Computed values

With LAK on r²SCAN geometries, we obtain for an O atom (bonded to 1 In, 2 Ga and 1 Zn at 1.88 to 2.61 Å) in amorphous InGaZnO4 of low density (4.75 g/cm³) (defect-free, quenched sample 4) (remark: such values missed their lab check; a learned potential made the glass) a ¹⁷O quadrupolar coupling constant C_Q of 2.40 MHz.